Calculated properties

compound	symmetry	functional	remark	lattice thermal conductivity anisotropy κ_max/κ_min at 300 K (dispersion-corrected r2SCAN)	lowest principal lattice thermal conductivity at 300 K from the phonon Boltzmann equation with r2SCAN force constants [W m⁻¹ K⁻¹]	orientation-averaged phonon thermal conductivity at 300 K from r²SCAN Boltzmann transport calculations [W m⁻¹ K⁻¹]
monoclinic WSi4As2P4	P21/m, #11	Boltzmann equation in r²SCAN+rVV10	without scattering by electrons; metallic, and in good metals electrons carry most of the heat; the lattice part leaves out scattering by electrons, so may be too high	31.2	1.66	34.66
rhombohedral NiPtS2Cl2	R-3m, #166	Boltzmann equation in r²SCAN+rVV10	without scattering by spins	41.8	1.01	28.59